Computed values

Compound	Space group	Theory	Remark	Energy of formation [eV per atom]
AgRh3Pt5	Fmm2	MS-B86bl	doubtful: it includes the strain energy of another functional's geometry	0.1
La8P4Se3	C2/m	HSE	-	-1.9